SrCuPb [P63/mmc] (on the lattice of SrCuGe) was studied in PET-OMAD-S (machine-learned potential), where its C11 equals 159.9 GPa, its C12 equals 171.7 GPa, its C13 equals 66.14 GPa, its C33 equals 80.70 GPa and its C44 equals 34.03 GPa.

Within r²SCAN, CuGa4MnSe8 [R3m] (+3% biaxial strain in the (0001) plane) is found to have a magnetic moment per atom of 0.3 Bohr magnetons per atom.

Within r²SCAN, PdPtB [P2/m] (+1.5% biaxial strain in the (001) plane) is found to have a lattice constant a of 4.601 Å, a cell length b of 3.249 Å, a lattice parameter c of 5.226 Å, a calculated density of 13.28 g/cm³, an average nearest-neighbor distance of 2.121 Å and a minimum distance from B to its nearest neighbors of 2.095 Å.

Within MACE-MPA-0 (machine-learned potential), AuWZr2 [#123] is found to have a formation enthalpy of -0.2 eV atom⁻¹.

Within TPSS, dimanganese boride (Mn2B) [#70] ((100) in-plane biaxial strain of +1.5%) is found to have an electronic DOS in a window of about ±0.4 eV centered on the Fermi energy of 1.039 states/eV per atom.

Within CHGNet 0.3.0 (machine-learned potential), Ga2GeIn2Se6Sn [#38] ((001) in-plane biaxial strain of +0.75%) is found to have a mean atomic volume of 26 Å3/atom.

In experiments on unstrained WO3 (P21/c), the band gap is 2.7 eV. tetragonal tungsten trioxide [#130] (+3.6% uniaxial deformation along [100], cell otherwise fixed) was studied in optB88-vdW, where its calculated VBM–CBM gap equals 0.4 eV.

Within r²SCAN, In5N3Sb2 [#160] is found to have a calculated density of 6.685 g/cm³, an average nearest-neighbor distance of 2.412 Å, a lattice constant a of 3.450 Å, a lattice parameter c of 62.14 Å and a mean distance between the antimony site and the 4 closest atoms of 3.307 Å.